α-cristobalite SiO2(101) slab bearing 4.9 single silanols (≡Si-OH) per square nanometer of surface, gain peak (mostly the antisymmetric Si-O stretch of O bonded to two Si) in the infrared difference spectrum (after less before, reacting groups only, field normal to the surface, 20 cm-1 line width) of the step O-H* + SiMe3(OEt) → O-SiMe2(OEt)* + CH4, supercell cross-section 1.6 nm²
functional: r2SCAN+rVV10
remark: not checked against measurements; the product may have lower forms
gain in integrated IR intensity per cell, taken as that of one line of matching height: 330 km/mol